First-principles data

## (NH2 + H)/AlN(10-10) (one Al-NH2 bond per top Al, one N-H bond per top N), Mg atom (in C5H5Mg; bonded to 3 C, and to 2 N of the surface) of the adsorbed product of the step N-H* + MgCp2 → N-Mg(C5H5)* + CpH, surface coverage 1.08 nm⁻²
r²SCAN ΔSCF on r²SCAN+rVV10 geometries results
remark: its lab check passed, but had no case like this; its calibration, in a metal, may not carry over; the product may have lower forms
Mg 2p3/2 core-level binding energy (CLBE, from the surface's pre-adsorption vacuum level, aligned to one measured peak): 54.91 eV